DFT results

Q: What does WC give for titanium osmium ruthenium silicide (Ti2OsRu3Si2) [#224] (remark: doubtful: it includes the strain energy of another functional's geometry)?
A: The mixing energy relative to TiRu2Si and TiOs2Si in the Fm-3m structure is 1.129 meV/atom.

Task: estimate the optB86b-vdW result for titanium osmium ruthenium silicide (Ti2Os3RuSi2) [#224] (remark: doubtful: it includes the strain energy of another functional's geometry).
Answer: mixing energy relative to TiRu2Si and TiOs2Si in the Fm-3m structure 0.639 meV/atom